Computed values

[r²SCAN] amorphous multicomponent oxide with In, Ga and Zn cations in a mole ratio of 3:1:2, In atom (bonded to 6 O at 2.12 to 2.35 Å), melt-quench model no. 3, without defects (remark: such values missed their lab check, which had only other elements; a learned potential made the glass): ¹¹⁵In C_Q = -150 MHz, η (EFG) = 0.45
[B2GP-PLYP-D3(BJ)//ωB97X-D3(BJ)] gas-phase dissociation Mg(thd) → Mg + thd, thd: 2,2,6,6-tetramethyl-3,5-heptanedionato (remark: not checked against measurements): bond dissociation energy at 0 K = 3.56 eV
[transition-state theory on r²SCAN+rVV10] clean Cu(111) surface, butylamine adsorbed, cell footprint 0.88 nm², gas pressure set to 10 Pa: log10 of the fractional coverage of physisorbed or chemisorbed intact molecules in equilibrium with the gas at 250 °C, not counting reactions = -2.0
[HSE06-D3(BJ)//r²SCAN+rVV10] alpha-AlF3 (01-12) slab with one surplus AlF3 formula unit on the surface, reaction Al* + 3 F* + 2 HNMe2(g) → AlF(NMe2)2(g) + 2 HF(g) at the added Al atom (originally bonded to 5 F), A = 1.92 nm² per surface cell (remark: r2SCAN+rVV10 missed its lab check on which materials etch): overall reaction energy per removed atom = 5.07 eV
[r²SCAN+rVV10] a free-standing (100) film of 5 cation layers cut from tetragonal (P42/nmc) HfO2, indexed on a 3.6 × 3.6 × 5.2 Å cell, bare (remark: not checked against measurements): interlayer separation Δz between cation planes 1 and 2 (plane 1 at the surface, two-face average) = 1.352 Å, interlayer separation Δz between cation planes 2 and 3 (plane 1 at the surface, two-face average) = 1.990 Å
[r²SCAN on r²SCAN+rVV10 geometries] bare amorphous InGaZnO4, surface O atom (bonded to 2 Ga, and to Zn of the adsorbate; 0.3 Å below the adsorbate-free surface's top heavy atom) beside intact adsorbed ZnMe2, coverage 0.86 per nm² (remark: one small patch, and a learned potential made the glass; at best metastable, as a reacted form is lower): Bader atomic charge q(O) in the electronic ground state = -1.24 e, Bader atomic charge q(O) in the core-hole final state, hole charge counted = -0.76 e
[transition-state theory with Eckart tunneling on PW6B95-D3(BJ)//ωB97X-D3(BJ)] oxidative addition W(CO)5(g) + SiH2Cl2(g) → WH(SiHCl2)(CO)5(g) (remark: the same calculation in ωB97M-V missed its lab check on rates; overstated, as the saddle lies below the reactants; may be far slower at low pressure): base-10 logarithm of the limiting high-pressure rate constant k_∞ in cm³ molecule⁻¹ s⁻¹ at 100 °C = -11.2, base-10 logarithm of the limiting high-pressure rate constant k_∞ in cm³ molecule⁻¹ s⁻¹ at 200 °C = -12.0, base-10 logarithm of the limiting high-pressure rate constant k_∞ in cm³ molecule⁻¹ s⁻¹ at 300 °C = -12.5, base-10 logarithm of the limiting high-pressure rate constant k_∞ in cm³ molecule⁻¹ s⁻¹ at 400 °C = -12.8
[r²SCAN-D4//ωB97X-D3(BJ)] gas-phase dissociative electron attachment e⁻ + YH(OEt)2 → Y(OEt)2⁻ + H (remark: not checked against measurements): reaction threshold energy from thermochemistry at 0 K = 2.16 eV